## amorphous In-Zn oxide (In:Zn = 2:1), In atom (bonded to 5 O at 2.12 to 2.22 Å), defect-free, quenched sample 4
HSE06 on r2SCAN geometries results
remark: such values missed their lab check, which had only other elements; a learned potential made the glass
quadrupole coupling C_Q of ¹¹⁵In: 265 MHz

## O/NiSi(010) (coverage 21.3 atoms nm⁻², clean starting surface, Pnma cell with b shortest), reaction O(g) → O(surface), 1.13 nm² cell
RPBE//r2SCAN+rVV10 results
remark: not checked against measurements; a rebuilt layer, which a real surface needn't reach; the starting surface has a lower form
mean reaction energy (from zero up to this coverage): -6.30 eV

## Si(100)-(2×1) passivated with one Cl per dimer atom (two per dimer), etch step Cl(g) → Cl (on its neighbour Si), with the surface's Si-Si parted (the first reaction of Cl• near the C-Si back bond of (*Si)2CCl2; once the site has reacted with 1 Cl2; C in place of the reacting Si atom), 1.18 nm² cell
HSE06-D3(BJ)//r2SCAN+rVV10 results
remark: not checked against measurements; includes the strain of a crowded layer; the path was followed in a higher electronic state; without the halogen atom's spin-orbit coupling
reaction energy (from the separated reactants to the product): -1.59 eV

## a-GaZnO (Ga:Zn = 5:1), O atom (bonded to 3 Ga; 3.56 Å from the defect) at an O vacancy (charge 0; the missing O was bonded to 3 Ga; nearest metals Ga at 1.3 Å, Ga at 1.4 Å, Ga at 3.0 Å, Ga at 3.2 Å and Ga at 3.5 Å)
r2SCAN results
remark: not checked against measurements; a learned potential made the glass; includes a lasting rearrangement of the glass; with the core hole its sign may differ
initial-state O 1s binding-energy shift (relative to its element's mean in the defect-free film): -0.36 eV
initial-state O 1s binding-energy shift (relative to the same atom without the defect): 0.12 eV